Simulation summary

LDA gives the (11-20) surface plane of Al2AsBi (R3m) (slab thickness = 8.4 Å) a γ_surf of 0.57 J/m2.